Calculated properties

NaSnGaF6 (P312), neutral Cu interstitial, 27-atom cell by GGA-PBEsol => computed gap between filled and empty levels 0.457 eV
WMo2S5Te (P3m1, No. 156) by vdW-DF2 => computed gap between filled and empty levels 0.033 eV
Mg2Ga2S2Se3, Cl substituting for S in a sheet, 25% Cl by r²SCAN => computed gap between filled and empty levels 0.000 eV
CdHg3Zn4S8 (P3m1), neutral Hg vacancy (site 1 of 3), 48-atom cell by r2SCAN0 => computed gap between filled and empty levels 0.000 eV
Cd6HgSeTe6 (R3m, No. 160) by GGA-PBEsol => computed gap between filled and empty levels 0.095 eV
WMoSTe3 (P3m1, No. 156), bromine dopant on a sulfur site (Br_S) (next to 3 Mo), 1 in 6 by r²SCAN (remark: doubtful: the moment doesn't fit the electron count, so bands are partly filled on this k-mesh) => computed gap between filled and empty levels 0.000 eV
Pb3CdS4 (Imm2), Ag substituting for Pb (5-fold site), 1 in 9 by HSE => computed gap between filled and empty levels 0.000 eV
2H-AgAlO2, vanadium dopant on a silver site, 1 in 8 by r²SCAN (remark: doubtful: the run may have ended in a false, metastable or unconverged electronic or spin state) => computed gap between filled and empty levels 0.000 eV
Cu2HgSnS4 (I-42m, No. 121), gold dopant on a mercury site (Au_Hg), 1 in 4 by vdW-DF3-opt2 => computed gap between filled and empty levels 0.000 eV
LaAuBi (P63/mmc, No. 194), neutral bismuth vacancy defect (Vac_Bi), 36-atom cell by HSE => computed gap between filled and empty levels 0.000 eV
Hg7SeTe6 (Cm, No. 8), neutral mercury vacancy defect (Vac_Hg) (site 3 of 7), 42-atom cell by GGA-PBEsol => computed gap between filled and empty levels 0.000 eV
La3TaO7 (P-1, No. 2), nitrogen dopant on an oxygen site (N_O) (site 6 of 7), 1 in 28 by r²SCAN => computed gap between filled and empty levels 1.573 eV
Cs4Fe2O5 (C2/c, No. 15), zinc dopant on an iron site (Zn_Fe), 1 in 8 by HISS (remark: not the ground state) => computed gap between filled and empty levels 2.168 eV, net spin moment of the cell 34 μB, largest spin moment on one atom 3.931 μB
PbSn3Se4 (Cmmm, No. 65), neutral lead vacancy defect (Vac_Pb), 32-atom cell by r²SCAN => computed gap between filled and empty levels 0.000 eV
PbCd3S3Se (Cm, No. 8), neutral lead vacancy defect (Vac_Pb) (next to 2 S and 2 Se), 32-atom cell by TPSSh => computed gap between filled and empty levels 0.000 eV
HfSn2S3Se3 (R3, No. 146), neutral hafnium vacancy defect (Vac_Hf), 36-atom cell by rVV10 (remark: doubtful: the moment doesn't fit the electron count, so bands are partly filled on this k-mesh) => computed gap between filled and empty levels 0.000 eV